{"formula": "amorphous ternary oxide containing indium and zinc in a mole ratio of 1 to 2", "case": "Zn atom (bonded to 4 O; 3.06 Å from the defect) at interstitial H (charge -1; as a hydroxyl; nearest metals Zn at 2.7 Å, In at 2.7 Å, Zn at 2.8 Å, Zn at 3.1 Å and Zn at 3.1 Å)", "xc": "r2SCAN", "remark": "not checked against measurements; a learned potential made the glass; it may ionize in a larger cell; metals trap two of the electrons, and in HSE06 such forms are almost never as stable as charge +1; includes a lasting rearrangement of the glass; without the cell's charged background, about 0.2 eV higher per unit of positive charge; with the core hole its sign may differ", "initial-state contribution to the Zn 1s binding energy shift from the average over Zn atoms in the defect-free film [eV]": 0.26, "initial-state Zn 1s core-level shift (CLS) from the same atom's binding energy in the pristine structure [eV]": 0.06}
{"formula": "N dangling bond backed by three Ga, with the N replaced by Se, near the SiO₂/polar GaN interfaces", "case": "1.0 Å into the GaN from interface 2, the N face, (000-1), of GaN against SiO2", "xc": "r2SCAN", "remark": "one site in one model; one charge is only metastable; the same calculation in HSE06 missed its lab check", "trap energy E_T − E_V for the +1/0 transition, with respect to the GaN valence band [eV]": -0.18}
{"formula": "gas-phase reaction HfF(OMe)3 → Hf(OMe)3 + F", "xc": "a collision-limit estimate on ωB97M(2)//PBE0-D3(BJ)", "remark": "not checked against measurements", "upper bound on log10(k∞/s⁻¹) at 200 °C": -54.6, "upper bound on log10(k∞/s⁻¹) at 300 °C": -41.9, "upper bound on log10(k∞/s⁻¹) at 400 °C": -33.0}
{"formula": "dissociation of adsorbed BI₃ into adsorbed BI₂ and I on Mo(321)", "xc": "optB88-vdW//rev-vdW-DF2", "remark": "the same calculation in rev-vdW-DF2 missed its lab check; an adsorbate has partly split; the saddle is mainly another motion than the bond's breaking; a reactant or product has no intact minimum; further bonds break past the saddle", "energy barrier for the surface reaction from the adsorbed initial state [eV]": 0.17}
{"formula": "SiCl₄* → SiCl₃* + Cl* on a NiSi(111) slab (Ni/Si-terminated) with a preadsorbed Cl coverage of 6.9 nm⁻²", "case": "1.16 nm² cell", "xc": "harmonic transition-state theory on RPBE//rev-vdW-DF2", "remark": "the saddle has no imaginary mode on a rigid slab; the saddle is mainly another motion than the bond's breaking; may be too fast, as any rise to the separated fragments isn't counted", "common logarithm of the reaction probability per surface collision from the gas phase at 300 °C, layer blocking not included": -32.1}
{"formula": "HfO2", "sg": "Pca21", "case": "C on O's site next to Sc on Hf's site, charge 0, spin 1/2, on the O site with 3 Hf at a mean 2.10 Å, about C1 symmetry, nucleus: O with 3 Hf at 2.04 to 2.12 Å, 2.65 Å from the atom with the most spin", "xc": "HSE06", "remark": "this charge is never the stable one; the electron may be partly the host's own", "integrated p spin density inside the atomic PAW sphere [electrons]": 0.017}
{"formula": "N₂H₄* dissociation to NH₂NH* and H* on Ru(0001) with 1.9 preadsorbed methylcyclopentadienyl groups per nm²", "case": "1.59 nm² cell", "xc": "rev-vdW-DF2", "remark": "not checked against measurements", "ΔE_r (each adsorbed species calculated separately) [eV]": -0.99}
{"formula": "hydroxylated anatase TiO2(001), with 4.7 terminal OH per nm²", "case": "surface Ti atom (bonded to 5 O, and to O of the adsorbate; 1.6 Å below the adsorbate-free surface's top heavy atom) beside the adsorbed product of the step OH* + HCOOH → O2CH* + H2O, coverage 0.78 per nm²", "xc": "HSE06 ΔSCF on r2SCAN+rVV10 geometries", "remark": "the real surface's full reconstruction is left out; its calibration, in a metal, may not carry over; the product may have lower forms; less sure for a transition metal in a compound", "Ti 2p3/2 binding energy (referenced to the vacuum level of the adsorbate-free surface, calibrated to one measured line) [eV]": 463.96}
{"formula": "C", "sg": "Fd-3m, #227", "case": "O_C-O_C associate, charge -1, spin 1/2, about Cs symmetry, nucleus: C with 4 C at 1.48 to 1.55 Å, 1.48 Å from the atom with the most spin, mean of 2 alike", "xc": "HSE06", "¹³C isotropic hyperfine parameter a_iso [MHz]": -27.7, "b(¹³C) (where A∥ = a + 2b) [MHz]": 1.13, "atomic spin population (Voronoi partitioning) [electrons]": -0.004, "local s-channel spin population (PAW-sphere projection) [electrons]": -0.004, "integrated p spin density inside the atomic PAW sphere [electrons]": -0.018}
{"formula": "reactant complex of the gas-phase abstraction Cu(P(CH3)3)(acac) + Cl → Cu(CH3C(O)CHC(CH2)O)(P(CH3)3) + HCl", "case": "doublet; acac: acetylacetonate", "xc": "PBE0-D3(BJ)//ωB97X-D3(BJ)", "remark": "not checked against measurements", "298 K enthalpy referenced to the isolated reactants [kJ mol⁻¹]": -240.2}
{"formula": "O interstitial near the amorphous HfO₂/amorphous InGa₃Zn₂O₈ interface", "case": "2.5 Å into the amorphous HfO2 from interface 1, bonded to 2 Hf + 1 O at charge +2, bonded to 3 Hf + 1 Zn at charge -2", "xc": "TASK", "remark": "one site in one model; includes a wider rearrangement of the stack; the defect moves or rebonds away from this site; the same calculation in HSE06 missed its lab check", "E_t − E_v (0/-2), a-InGa₃Zn₂O₈ [eV]": 1.48}
{"formula": "alpha-Al2O3", "sg": "R-3c", "case": "Hf on Al's site next to interstitial H, charge +1, spin 1/2, about C1 symmetry, nucleus: Al with 6 O at 1.84 to 2.01 Å, 3.49 Å from the atom with the most spin", "xc": "HSE06", "remark": "this charge is never the stable one; the isotropic part lacks core polarization", "smallest-magnitude principal component of A(²⁷Al) [MHz]": 4.24, "intermediate-magnitude principal value of the ²⁷Al hyperfine tensor [MHz]": 4.42, "aluminum-27 A-tensor principal value with the largest magnitude [MHz]": 7.39}
{"formula": "AlMe2(OiPr) adsorbed on bare Cu2O(111)", "case": "coverage 0.81 per nm², reacted: split into AlC4H10O (on Cu and O) and CH3 (on O), 1 Al-C bond opened", "xc": "HSE06-D3//r2SCAN+rVV10", "remark": "not checked against measurements; counts from the monomer, though the vapour can be largely dimers; other products may be lower", "ΔE_ads, reactive, from the gas phase (exothermic < 0) [eV]": -4.05}
{"formula": "otherwise H-terminated Si(111)", "case": "band of the umbrella of SiH3 bonded to Si (2 modes per cell) at the reacting site after the step Si2H6(g) → SiH3* + SiH3* (at two neighbouring top atoms (bare Si and bare Si)), 1.2 nm² cell", "xc": "rev-vdW-DF2", "remark": "the product may have lower forms", "intensity-weighted band centre (harmonic) [cm-1]": 842}
{"formula": "O dangling bond with one Si back-bond near the SiO₂/Si(001) interface (model 3)", "case": "5.3 Å into the amorphous SiO2 from interface 1, total charge 0, reaction: O-H + H′2 → O-H′ + HH′", "xc": "HSE06", "remark": "one path at one site in one model; the products have a lower arrangement; this method missed its lab check", "reverse energy barrier [eV]": 2.90, "energy difference between final and initial states, E_f − E_i [eV]": -0.09}
{"formula": "Zr4Al3", "sg": "P6/mmm", "case": "randomly placed Zr vacancies, 6.2 per 100 lattice sites, or 11% of the Zr sites, begun with parallel moments", "xc": "r2SCAN on PBEsol geometries", "remark": "some moments ended antiparallel, which may not be the lowest order; many defects may have changed form on relaxing; this functional tends to overestimate metals' moments; relaxed without spin", "site-averaged absolute magnetic moment [Bohr magnetons]": 0.03, "highest absolute value of the atom-resolved magnetic moments m_i [Bohr magnetons]": 0.44}
{"formula": "gas-phase formation of SiH₃I and SiI(CH₃)₃ from SiH₂I₂ and SiH(CH₃)₃ via ligand exchange", "xc": "transition-state theory with Eckart tunneling on PW6B95-D3(BJ)//ωB97X-D3(BJ)", "remark": "not checked against measurements; part of the path wasn't followed, so the barrier may be higher", "decadic logarithm of the reaction rate constant in cm³ per molecule per second at 100 °C in the high-pressure limit": -32.4, "decadic logarithm of the reaction rate constant in cm³ per molecule per second at 200 °C in the high-pressure limit": -28.6, "decadic logarithm of the reaction rate constant in cm³ per molecule per second at 300 °C in the high-pressure limit": -26.1, "decadic logarithm of the reaction rate constant in cm³ per molecule per second at 400 °C in the high-pressure limit": -24.4}
{"formula": "the gas-phase protolysis WCl6 + HBr → WBrCl5 + HCl", "xc": "ωB97X-D3(BJ)", "activation entropy at 298 K and 1 bar relative to the separated reactants on the singlet surface [J/(mol K)]": -128.4, "zero-point energy correction to the activation enthalpy from separated reactants (singlet pathway) [kJ mol⁻¹]": -0.3}
{"formula": "MgZnO₂", "sg": "Pmc2₁, #26", "case": "Cr_Zn center, an ordered alloy, in the growth that favours it most, with chemical potentials relative to the elements of -1.46 eV for Cr and 0 eV for Zn", "xc": "r2SCAN with HSE06 band edges", "remark": "the host itself is unstable; the chemical potentials are unsure; an unsure finite-size correction; not checked against measurements", "formation energy at the VBM for charge state +3 [eV]": -3.11, "formation energy at the VBM for charge state +2 [eV]": -3.26, "defect formation energy E^f for a mid-gap Fermi level [eV]": 0.60}
{"formula": "GaP", "case": "Gaᵢ center, net spin 0 μB at charge +1 and 1 μB at charge 0", "xc": "DD-r2SCAN", "remark": "one charge is never the lowest (negative U)", "(0/+) thermodynamic transition level above the valence band edge [eV]": 2.06, "donor ionization energy (0/+) [eV]": 0.30}
{"formula": "amorphous ternary oxide containing indium and gallium in a mole ratio of 1 to 1", "case": "In atom (neighbours O at 2.06, 2.08, 2.08, 2.17 and 2.18 Å; nearest metal In at 3.27 Å; 2.61 Å from the defect) at interstitial H (charge +1; as a hydroxyl; nearest metals In at 2.5 Å, In at 2.6 Å, In at 2.7 Å, Ga at 2.8 Å and Ga at 2.8 Å)", "xc": "r2SCAN", "remark": "such values missed their lab check, which had only other elements; a learned potential made the glass; includes a lasting rearrangement of the glass", "nuclear quadrupole interaction constant C_Q(¹¹⁵In) [MHz]": 178, "EFG asymmetry parameter η": 0.46}
{"formula": "(110)-oriented CoF₂ surface", "case": "reaction Co* + 2 F* + 2 SiCl4(g) → Co vacancy + CoCl2(g) + 2 SiFCl3(g) at a top Co atom (originally bonded to 5 F), 1.25 nm² cell", "xc": "rev-vdW-DF2//r2SCAN+rVV10", "remark": "r2SCAN+rVV10 missed its lab check on which materials etch; its electronic state is in doubt", "overall reaction energy per atom removed [eV]": 1.33}
{"formula": "WSi₂", "sg": "I4/mmm, #139", "case": "W_Si center", "xc": "PBEsol + dilute-defect thermodynamics", "remark": "not checked against measurements; may not be converged with the cell's size", "apparent activation energy of defect formation at 300 °C in the perfectly stoichiometric compound [eV]": 4.89, "apparent activation energy of defect formation at 300 °C for a 0.2 at.% Si excess [eV]": 7.89, "apparent activation energy of defect formation at 300 °C for a 0.2 at.% W excess [eV]": 0.00}
{"formula": "GaN", "case": "Al_Ga-Ca_Ga associate, charge +1, spin 1, about C1 symmetry, nucleus: Ca with 4 N at 2.19 to 2.27 Å, part of the defect, 2.27 Å from the atom with the most spin", "xc": "DD-PBE0 on HSE06 geometries", "remark": "the sign means little, as η is near 1", "eQV_zz/h for ⁴³Ca [MHz]": -3.15}